Simulation summary

At the r2SCAN meta-GGA level, Zr₃NbAl₂C₂(11-20) (space group P3m1) (film 6.5 angstroms in thickness) shows a surface energy of 2.12 J/m2. At the DFT (PBEsol) level, Pd₂ZnIn₂(100) (space group P4/mbm) (film 10.3 angstroms in thickness) shows a surface energy of 1.46 J/m2. According to r2SCAN meta-GGA, InAlPAs(100) (space group Pmm2) (film 10.2 angstroms in thickness) has a surface energy of 0.78 J/m2. According to HSE06 hybrid DFT, YNiAl₃(001) (space group Pnma) (film 21.1 angstroms in thickness) (remark: doubtful: it includes the strain energy of another functional's geometry) has a surface energy of 1.77 J/m2.